Computed values

P(OMe)3 adsorbed on α-cristobalite SiO2(101) with 4.9 single silanols per nm², coverage 0.61 per nm², intact
functional: r2SCAN+rVV10
minimum H-bond length, surface O-H···O (H···acceptor distance): 1.78 Å
largest change in P-O bond length on adsorption: 0.030 Å
largest change in C-O bond length on adsorption: 0.023 Å